Al(OMe)3 adsorbed on bare Cu(111), coverage 1.14 per nm², intact by r2SCAN+rVV10 => shortest bond from adsorbate Al to surface Cu 2.46 Å, shortest bond from adsorbate O to surface Cu 2.06 Å, largest change in Al-O bond length on adsorption 0.093 Å, largest change in C-O bond length on adsorption 0.017 Å, largest change in C-H bond length on adsorption 0.010 Å
F_O in amorphous In-Ga oxide (In:Ga = 3:1) by HSE06 (relaxed in HSE06) (remark: a learned potential made the glass; not checked against measurements) => standard deviation over sites of the reaction energy of filling the O vacancy (from ½F2, charge +2 when empty and +1 when filled, Fermi level at the conduction band minimum) 0.43 eV
substrate-free Hf0.5Zr0.5O2 film with a thickness of 5 cation layers, cut parallel to the (111) plane of the polar Pca21 crystal, polar axis c, Hf and Zr in alternate planes, in-plane lattice relaxed, with areas as cut, bare by r2SCAN+rVV10 (remark: not checked against measurements) => mean bond length of O bound to 2 cations (at the polarization's negative face) 1.99 Å, mean Bader charge of O bound to 2 cations (at the polarization's negative face) -1.25 e, mean bond length of O bound to 3 cations (at the polarization's negative face) 2.13 Å, mean Bader charge of O bound to 3 cations (at the polarization's negative face) -1.33 e, mean bond length of O bound to 4 cations (at the polarization's negative face) 2.19 Å, mean Bader charge of O bound to 4 cations (at the polarization's negative face) -1.34 e
bare TiN(100) versus amorphous HfO2 with 6.7 OH per nm², initial uptake of MoO2Cl2 after the inhibitor (dimethylamino)trimethylsilane (100 Pa; a full layer wherever it stays), at 10 Pa precursor by transition-state theory on rev-vdW-DF2//r2SCAN+rVV10 (no better than guessing on published processes) (remark: this method missed its lab check on sticking probabilities; first steps on ideal surfaces, not a film's selectivity; one patch of a glass that a learned potential made; this approach missed its lab check on selectivity) => log10 of the uptake rate on TiN(100) over that on HfO2 (250 °C) 5.0